- Ca1 O8 V4 (R-3m, #166): DFT-PBEsol magnetic moment 0.32 μ_B/atom